Computed values

Hf2SnSiO8 (No. 119) was studied in GGA-PBEsol (remark: doubtful: it includes the strain energy of another functional's geometry), where its enthalpy of mixing ΔH_mix from the I41/amd end members HfSiO4 and HfSnO4 equals 34.30 meV per atom.